O vacancy with added 2 H near the interface of amorphous SiO₂ on amorphous InGaZnO₄ (model 2), 1.7 Å from interface 1 on the amorphous SiO₂ side / HSE06 hybrid DFT (remark: one site in one model; not checked against measurements) / binding energy of 2 H relative to free atoms (positive = bound), in charge state 0 before and after 6.24 eV / E_bind(2 H) referenced to free atoms, positive for binding, at EF = EC of a-InGaZnO₄ 6.24 eV
O vacancy with 2 added H atoms near the amorphous Al₂O₃/amorphous InGa₃Zn₂O₈ interface, 2.6 Å from interface 1 on the amorphous InGa₃Zn₂O₈ side / r2SCAN meta-GGA (remark: one site in one model; includes a wider rearrangement of the stack; a lower structure may be missing; the passivant doesn't stay bonded at the defect; an unsure charge correction; its depth differs with its charge; not checked against measurements) / binding energy against dissociation into 2 free H atoms (positive = bound), at EF = EV of amorphous InGa₃Zn₂O₈ 8.93 eV / energy released on binding 2 free H atoms, for EF at mid-gap of amorphous InGa₃Zn₂O₈ 7.22 eV